| Compound | Case | Method | Remark | Result |
|---|---|---|---|---|
| W(110) surface with a 1/2 ML (2×1) oxygen overlayer in threefold sites | surface W atom (bonded to 2 O and 10 W, and to Cl of the adsorbate; 1.1 Å below the adsorbate-free surface's top heavy atom; one of 2 alike) beside the adsorbed product of the step HfCl4 → HfCl3* + Cl*, at a coverage of 0.88/nm² | RPBE ΔSCF on r2SCAN+rVV10 geometries | its lab check passed, but had no case like this; the product may have lower forms | E<sub>B</sub>(W 4f7/2) (E<sub>F</sub> = 0, calibrated to one experimental line) 31.77 eV; W 4f7/2 CLS relative to the substrate component 0.37 eV |
| hydroxylated (-111) surface of monoclinic HfO<sub>2</sub> with 2.3 terminal and 2.3 bridging OH groups per nm² | W atom (bonded to 4 N, and to O of the surface) of intact adsorbed W(NtBu)2(NMe2)2, at a coverage of 0.57/nm² | r2SCAN ΔSCF on r2SCAN+rVV10 geometries | its lab check passed, but had no case like this; its calibration, in a metal, may not carry over; at best metastable, as a reacted form is lower; less sure for a transition metal in a compound | W 4f7/2 binding energy (referenced to the vacuum level of the adsorbate-free surface, calibrated to one measured line) 38.49 eV |